DFT results

* MoBO3 [P-6m2], no spin: HSE computed bandgap energy 0.95 eV
* W7N [I4/m, tetragonal], (316) surface: r²SCAN specific surface energy 3.27 J m-2
* Cs2Pd [Fm-3m, cubic]: GGA-PBEsol average volume per atom 45.5 Å3/atom
* HgO [P63/mmc, hexagonal]: r2SCAN+D4 E_form -0.27 eV/atom [measured: HgO (red, orthorhombic, Pnma): formation enthalpy -91 kJ/mol]
* YSi8O [R-3m], temperature: 300: HSE lattice thermal conductivity along the c axis at 300 K (BTE, HSE06) 13.48 W m-1 K-1
* In3Ir4Sb3Te6 [R3, rhombohedral], gap: HSE06, wavelength: 589, thickness: 500: r2SCAN with independent particles and HSE06's gap, where absorption reaches 1 per μm (remark: by direct transitions alone, 0.05 eV above the indirect gap) optical absorption edge taken at α = 1 μm⁻¹ 0.75 eV
* HgTi3O7 [Cc, monoclinic]: HSE high-frequency dielectric constant 5.55, frequency of the lowest-lying optic mode at the zone centre 46 cm-1, ω_max(Γ) with LO–TO splitting 891 cm-1
* YReB2 [Pnma], (100) surface: r²SCAN workfunction 2.68 eV